r2SCAN predicts that Ga2O(PO4) (P-1) has a distance to the convex hull of 62 meV/atom, an E_coh of 5.03 eV atom⁻¹ and a density of 4.88 g cm⁻³.